First-principles data

unsupported 6-cation-layer HfO2 (001) slab cleaved from the monoclinic P21/c phase, 26 Å² surface cell, 1 × (one O swapped for 2 Cl) on each of the top and bottom faces | one-shot HSE06 on r2SCAN+rVV10 orbitals and geometries (remark: not checked against measurements; the k-mesh can miss a band edge) | ionisation potential averaged over the two faces 9.03 eV | EA (average of both surfaces) 3.36 eV | calculated electronic band gap (counting any surface states) 5.67 eV